Simulation summary

barium disilicide (BaSi2) (P-3m1) (at the lattice parameters of CaSi2) was studied in DFT-PBE, where its min. optical phonon freq. at Γ (imag. as negative) equals 173.9 cm⁻¹.
Within DFT-PBEsol, Sc3TiN4 (Pm-3m) is found to have a min. optical phonon freq. at Γ (imag. as negative) of 235.8 cm⁻¹.
Within DFT (r2SCAN), zirconia (ZrO2) (Fm-3m) (at the lattice parameters of CeO2) is found to have a min. optical phonon freq. at Γ (imag. as negative) of -147.8 cm⁻¹.
Within PET-MAD-S 1.6 (machine-learned potential), a sheet of Sb2Se3 is found to have a min. optical phonon freq. at Γ (imag. as negative) of 48.01 cm⁻¹.
BaSb2O6 (P-31m) (+1.2% biaxial strain in the (0001) plane) was studied in PW91, where its min. optical phonon freq. at Γ (imag. as negative) equals 88.46 cm⁻¹.
Within PET-OMat-S (machine-learned potential), CoNi3Ge2Si2 (Pm) is found to have a min. optical phonon freq. at Γ (imag. as negative) of 124.6 cm⁻¹.
Within DFT-PBEsol, ordered Hg0.5Zn0.5S0.5Te0.5 (P3m1) is found to have a min. optical phonon freq. at Γ (imag. as negative) of 15.94 cm⁻¹.
Within PET-OMat-S (machine-learned potential), Bi2RuFeO6 (R3) is found to have a min. optical phonon freq. at Γ (imag. as negative) of 83.66 cm⁻¹.
Within DFT-PBEsol, ordered In0.5Ga0.25Al0.25P (Cm) (-3% isotropic strain within the (001) plane) is found to have a min. optical phonon freq. at Γ (imag. as negative) of 48.18 cm⁻¹.
Within GFN1-xTB (tight binding), omega-phase titanium (-0.8% isotropic strain within the (11-20) plane) is found to have a min. optical phonon freq. at Γ (imag. as negative) of -41.66 cm⁻¹.
A 2D sheet of WSSe was studied in DFT-PBEsol, where its min. optical phonon freq. at Γ (imag. as negative) equals 202.3 cm⁻¹.
Ba3Sn3SiGe2 (R32) was studied in SevenNet-0 (machine-learned potential), where its min. optical phonon freq. at Γ (imag. as negative) equals -45.24 cm⁻¹.